With ωB97M-V//r2SCAN+rVV10, we obtain for the reaction Ga-O-H* + HfCl4 → Ga-O-HfCl3* + HCl (next cycle's ligand exchange; following O-H* + GaMe3 → O-GaMe2* + CH4 and then O-GaMe2* + H2O → O-GaMe(OH)* + CH4 and then O-GaMe(OH)* + H2O → O-Ga(OH)2* + CH4; the grafted Ga is bonded to one O and one OH of the surface) on hydroxylated α-cristobalite SiO2(101) with 4.9 single silanols per nm² (A = 1.63 nm² per surface cell) (remark: not checked against measurements) a binding energy before reaction (negative if bound) of -1.84 eV, a net reaction energy including product desorption, from separated reactants to separated products of -0.50 eV, a reaction energy for the lowest-energy site found, between separated reactants and separated products of -0.57 eV, a reaction energy to the adsorbed product state, referenced to the separated reactants, before desorption of -0.85 eV and an energy of desorption of the gaseous product of 0.35 eV.